Computed values

surface reaction HCOOH_ads → COOH_ads + H_ads on Ru(0001) with 9.8 × 10¹⁴ cm⁻² of preadsorbed O, 1.02 nm² cell; optB88-vdW//rev-vdW-DF2 (remark: not checked against measurements); energy of reaction with all species adsorbed separately: 0.29 eV
GaF3(01-12), fivefold site, reaction Ga* + 3 F* + 2 Htfac(g) → Ga vacancy + GaF(tfac)2(g) + 2 HF(g) (tfac = trifluoroacetylacetonate) at a top Ga atom (originally bonded to 5 F), 2.01 nm² cell; rev-vdW-DF2//r2SCAN+rVV10 (remark: r2SCAN+rVV10 missed its lab check on which materials etch); overall ΔE per removed atom: 2.96 eV
amorphous In2O3, In atom (bonded to 6 O; 3.24 Å from the defect) at two interstitial H from a split H2 (charge 0; as one H on metal and a hydroxyl; the metals nearest to either H are In at 1.7 Å, In at 2.7 Å, In at 2.8 Å, In at 2.9 Å and In at 3.2 Å); LAK on r2SCAN geometries (remark: such values missed their lab check, which had only other elements; a learned potential made the glass; includes a lasting rearrangement of the glass); ¹¹⁵In NMR quadrupolar coupling parameter C_Q: -279 MHz
bare anatase TiO2(101), O atom (bonded to C, and to Ti of the surface) of intact adsorbed CF3COOH, coverage 0.86 per nm²; r2SCAN ΔSCF on r2SCAN+rVV10 geometries (remark: its lab check passed, but had no case like this); binding energy E_b of the oxygen 1s level with respect to the vacuum level of the surface without adsorbates (calibrated to one measured line): 538.26 eV; O 1s chemical shift referenced to the substrate's own O 1s line: 2.67 eV; ΔBE_initial(O 1s) vs. substrate peak: 0.86 eV; final-state contribution to the O 1s core-level shift relative to the substrate peak: 1.81 eV
one S atom on free-standing monolayer 1H-WS2 with two S vacancies, one in each face and as close as they can be; r2SCAN+rVV10 (remark: r2SCAN+rVV10 missed the one such barrier measured; bonds of the sheet break open; only between two bound sites, not for getting free; assumes that the spin changes freely; leaving the opening costs more; changing places with one of the sheet's atoms may be far easier); penetration barrier through the sheet from the landing site: 3.27 eV
P replacing one Si atom near the interface of the Al2O3/Si(001) stack after H addition, 3.2 Å into the Si from interface 1, the upper (001) face of Si against Al2O3; HSE06 (remark: one site in one model; includes a wider rearrangement of the stack; the passivant doesn't stay bonded at the defect; not checked against measurements); defect passivation energy with chemical potentials set by H2 molecules (Fermi energy at Si midgap, negative if exothermic): 0.74 eV
amorphous phase of HfAl2O5, reaction Al-O + H2 → Al-H + H-O of one molecule with one Al-O bond, at one 1.8 Å bond picked for a low transition state, with the attacked Al bonded to 4 O, and the leaving O to 3 Al at angles of 120° and 131° to the bond; PBE0-D3(BJ) on r2SCAN+rVV10 geometries (remark: barely checked against measurements; a learned potential made the glass; other bonds change too; probably about 0.2 eV too low, to judge by coupled cluster on molecules; the search is unsure in glasses with a metal); E_a (from the molecule's lowest state next to the bond): 0.20 eV
W substituting on the Al site at the (211) twin interface in the θ phase CuAl2, substituting on the most compressed Al site, one solute atom per 0.74 nm²; r²SCAN (remark: not checked against measurements); E_seg vs. substitutional solute in bulk CuAl2 (E_seg < 0: segregation favored): -0.37 eV